Computed values

Calculations on cubic MgCa$_{3}$C (space group Pm$\bar{3}$m) with GGA-PBEsol yield a maximum zone-centre vibrational frequency of the computational cell of 285.5 1/cm, a ν$_{H}$ of 0.288, a longitudinal sound velocity v$_{l}$ (polycrystalline) of 5.783 km s⁻¹, a transverse elastic wave velocity in the polycrystal of 3.153 km s⁻¹ and a Debye temperature derived from elastic moduli of 350.6 K.